DFT-r2SCAN gives MgGe (P4/mmm, no. 123) a plasma frequency anisotropy ω_p,mid/ω_p,max along the principal axes of 1, a solar absorptance of a flat surface of 17 %, a light transmittance τ_v of a layer of thickness 10 nm under daylight illumination of 57 %, a −ε_1/ε_2 at 633 nm of 8.12, a R(633 nm) of 69 % and a variation of reflectance R with polarisation at 633 nm of 84 points.